* short-circuited SrRuO3/BaTiO3/SrRuO3 (001) capacitor with a tetragonal P4mm film and SrO-terminated electrodes, 17 cation planes thick, ending in TiO2, cubic perovskite SrRuO3 strained to fit the film, abrupt single-domain model, with Al in place of all the outermost cations at its top interface, polarized toward the top interface, at the interface that the polarization points toward: r2SCAN+rVV10 (remark: not checked against measurements) areal density of contacts from the film's Al to the electrode's O 6.4 per nm², shortest length of contacts from the film's Al to the electrode's O 1.92 Å, mean length of contacts from the film's Al to the electrode's O 1.92 Å, areal density of contacts from the film's O to the electrode's Sr 25.4 per nm², shortest length of contacts from the film's O to the electrode's Sr 2.58 Å, mean length of contacts from the film's O to the electrode's Sr 2.58 Å